- Al3GaO6 (R-3): DFT-r2SCAN ΔE_f -3.0 eV per atom
- CMn12P23 (P1): DFT-r2SCAN ΔE_f -0.3 eV per atom
- Bi22Cu8GdO48Y (P1): r2SCAN+U ΔE_f -1.3 eV per atom
- As4C12F31IN12 (P1): HSE06+D3 ΔE_f -1.2 eV per atom
- B2Be2O5 (C2): DFT-HSE06 ΔE_f -2.6 eV per atom
- Ba2HfO6Zr (Fm-3m): DFT-r2SCAN ΔE_f -3.6 eV per atom
- CaRe8Ru47 (P-6m2): DFT-r2SCAN ΔE_f 0.0 eV per atom
- Ga4O9Rh2 (P-3c1): DFT-r2SCAN ΔE_f -1.6 eV per atom
- AsLu3Se3 (I4132): DFT-r2SCAN ΔE_f -2.0 eV per atom
- As8GaSi7V8 (P-4m2): DFT-r2SCAN ΔE_f -0.4 eV per atom
- CuS2Ti (R3m): optB86b-vdW ΔE_f -1.0 eV per atom
- Ba2ErNbO6 (I4/m): DFT-r2SCAN ΔE_f -3.4 eV per atom